Q: What does GGA-PBEsol give for Fe₂InSe₂ (space group I4/mmm)?
A: The ΔHf is -0.17 eV/atom.

Task: estimate the v2-sregTM result for AlGaSe₂Te (space group R3m).
Answer: computed energy gap 0.37 eV